Calculated properties

We ran r2SCAN on HSE06 geometries on a defect pair of a substitutional Sn impurity and a substitutional O impurity in cubic diamond (carbon) (charge +1, spin 1/2, about Cs symmetry, nucleus: C with 4 C at 1.53 to 1.55 Å, 2.32 Å from the atom with the most spin, mean of 2 alike) (remark: in a test radical the isotropic part was over 25% off the all-electron value) and found that its ¹³C isotropic hyperfine parameter a_iso is 42.4 MHz and its axial component b of the carbon-13 hyperfine tensor (A∥ = a + 2b) is 5.62 MHz.
We ran r2SCAN on HSE06 geometries on Hg on Si's site in 4H-SiC [P63mc] (4H polytype, charge -1, spin 1/2, on the hexagonal site of Si, about C1 symmetry, nucleus: C with 3 Si at 1.82 to 1.85 Å and 1 Hg at 2.17 Å, 3.51 Å from the atom with the most spin) (remark: in a test radical the isotropic part was over 25% off the all-electron value) and found that its ¹³C isotropic hyperfine parameter a_iso is 26.5 MHz and its axial component b of the carbon-13 hyperfine tensor (A∥ = a + 2b) is 18.6 MHz.